{"formula": "(100) KAuTe2 surface", "sg": "P4/mbm, no. 127", "case": "4.0 Å film", "xc": "SCAN+rVV10", "EA [eV]": 3.94}
{"formula": "(001) Hf2TiO6 surface", "sg": "P42/mnm, no. 136", "case": "4.7 Å film", "xc": "r2SCAN meta-GGA", "EA [eV]": 1.79}
{"formula": "HgTeSe2", "sg": "C2/m, no. 12", "case": "isolated sheet, 1 layer", "xc": "r2SCAN+D3(BJ)", "EA [eV]": 3.79}
{"formula": "(010) Cu2GeS2Se surface", "sg": "Imm2, no. 44", "case": "11.2 Å film", "xc": "HISS", "EA [eV]": 4.37}
{"formula": "barite (barium sulfate)", "case": "(100) face, 4.4 Å film", "xc": "HSE12+SOC", "EA [eV]": 1.08}
{"formula": "(001) ScInZnSe3 surface", "sg": "P21/m, no. 11", "case": "9.7 Å film", "xc": "WC", "EA [eV]": 3.88}
{"formula": "Li2HgSiSe4", "sg": "I-42m", "case": "(100) surface, 14.3 Å film", "xc": "EV93", "EA [eV]": 3.65}
{"formula": "(010) Ca4AgCuN2 surface", "sg": "Amm2, no. 38", "case": "3.5 Å film", "xc": "optB88-vdW", "EA [eV]": 2.29}
{"formula": "(11-20) RbGaSbH surface", "sg": "P3m1, no. 156", "case": "6.5 Å film", "xc": "DFT-LDA", "EA [eV]": 2.68}
{"formula": "(010) MgHg2S3 surface", "sg": "Imm2, no. 44", "case": "18.4 Å film", "xc": "GGA-PBEsol", "EA [eV]": 5.15}
{"formula": "(101) AuAlS2 surface", "sg": "P42/m, no. 84", "case": "12.5 Å film", "xc": "GGA-PBEsol", "EA [eV]": 3.91}
{"formula": "zinc(II) oxide (ZnO)", "sg": "Pbca, no. 61", "case": "(100) face, 8.2 Å film", "xc": "HSEsol", "EA [eV]": 3.70, "measured": "ZnO (hexagonal, P63mc): electron affinity 4.57 eV"}
{"formula": "(11-20) CdZn3Se2Te2 surface", "sg": "R3m, no. 160", "case": "10.5 Å film", "xc": "HISS", "EA [eV]": 3.54}
{"formula": "PtSn2Nb2S10", "sg": "Cm, no. 8", "case": "isolated sheet, 2 layers", "xc": "r2SCAN+rVV10", "EA [eV]": 5.80}
{"formula": "Tl2Cu2GeTe4", "sg": "Fmm2", "case": "(110) surface, 4.1 Å film", "xc": "r2SCAN meta-GGA", "EA [eV]": 4.41}
{"formula": "(10-10) Zn6S5Se surface", "sg": "P31m, no. 157", "case": "5.7 Å film", "xc": "GGA-PBEsol", "EA [eV]": 3.43}